DFT results

crystal & theory & remark & adatom adsorption energy, E_ads = E(slab+atom) − E(slab) − E(atom) [eV] \\
\hline
single Mo adatom on Pb-substituted W(110) (Pb in 1/4 of the top layer) & DFT-PBEsol & the same calculation in r2SCAN+rVV10 missed its lab check on metal adatoms; the adatom is metastable, as it's lower once it enters or rearranges the surface; the added element's arrangement is assumed & -5.364 \\
single Co_ad on Co-substituted Ru(0001) (top-layer Co atomic fraction 0.25) & DFT-PBEsol & the same calculation in r2SCAN+rVV10 missed its lab check on metal adatoms; the added element's arrangement is assumed & -4.845 \\
Co monomer on a monolayer of Pd strained pseudomorphically to Mo(110) & DFT-PBEsol & the same calculation in r2SCAN+rVV10 missed its lab check on metal adatoms; the added element's arrangement is assumed & -3.641 \\
Cu/Zn(2 ML)/Cu(111) with the overlayer pseudomorphic, single adatom & DFT-PBEsol & the same calculation in r2SCAN+rVV10 missed its lab check on metal adatoms; the adatom is metastable, as it's lower once it enters or rearranges the surface; the added element's arrangement is assumed & -2.438 \\
single Mg adatom on bare α-quartz SiO2(0001), closed by siloxane bridges & r2SCAN+rVV10 & this method missed its lab check on metal adatoms & -0.105 \\
Ir/Pt(2 ML)/Ir(111) with the overlayer pseudomorphic, single adatom & RPBE & the same calculation in r2SCAN+rVV10 missed its lab check on metal adatoms; functionals disagree on its spin; the added element's arrangement is assumed & -3.710 \\
single zirconium adatom on the clean (100) surface of silicon with a p(2×2) buckled-dimer reconstruction & DFT-PBEsol & the same calculation in r2SCAN+rVV10 missed its lab check on metal adatoms & -6.913 \\
adsorbed Ru monomer on compressively strained Ti(0001) (3%, biaxial) & r2SCAN+rVV10 & this method missed its lab check on metal adatoms; the clean slab's structure differs between functionals & -6.661 \\